First-principles data

[PET-OMAD-S (machine-learned potential)] A15 Ta₃Au (Pm3̄n): Hill shear modulus = 67.88 GPa, E_VRH = 182.4 GPa, elastic stiffness constant C11 = 357.2 GPa, elastic stiffness constant C12 = 113.6 GPa, elastic stiffness constant C44 = 44.92 GPa, ν_VRH = 0.344